Simulation summary

## W(110) (clean surface), O atom (bonded to C, and to W of the surface) of intact adsorbed CO2, coverage = 0.88/nm2
r2SCAN+rVV10 results
remark: at best metastable, as a reacted form is lower
O–C bond length: 1.30 Å
distance from adsorbate O to the bonded surface W atom: 2.10 Å
vertical distance above the highest heavy atom of the adsorbate-free surface: 2.1 Å

## HfO2 + 3.12 at.% Ba (cation basis), orthorhombic Pbca, antipolar, with 1.56% of O sites empty to balance the dopant charge, ε_xx = ε_yy = +3% referred to the polar phase's (001) plane, this phase's own lowest-energy orientation, one SQS realization, Hf31BaO63
DFT-PBEsol results
remark: not checked against measurements
shortest cell edge in the pseudocubic setting: 4.889 Å
median of the three pseudocubic lattice parameters: 5.171 Å
longest cell edge in the pseudocubic setting: 5.406 Å

## cubic yttria, O-site vacancy, charge +1, spin 1/2, about C1 symmetry, nucleus: O with 4 Y at 2.24 to 2.34 Å, 2.31 Å from the atom with the most spin
r2SCAN on HSE06 geometries results
quadrupolar coupling constant χ of oxygen-17: -1.05 MHz
spin-up minus spin-down electron count in the atom's Voronoi cell: 0.032 electrons

## molybdenite (molybdenum disulphide) (space group P6_3/mmc), Y-for-Mo substitution
DD-RSH-CAM results
remark: a charge may not be stable; this method missed its lab check
E(-2/-3) - E_VBM: 1.45 eV
E_CBM - E(-2/-3): 0.02 eV